Calculated properties

| formula | symmetry | system | theory | net magnetic moment μ [Bohr magnetons per atom] |
|---|---|---|---|---|
| Fe3Ge2 | R-3m | (10-11) surface, 8.3 Å film | DFT (PBEsol) | 1.01 |
| RuAgCu2 | P3m1 | (11-20) surface, 4.0 Å film | DFT (PBEsol) | 0.18 |
| Zr4CoAg | P4/mmm | - | HSE12s | 0.22 |
| Au6Pd3Mn2 | C2/m | (0 0 1) surface plane, 9.8-Å-thick slab | WC | 0.85 |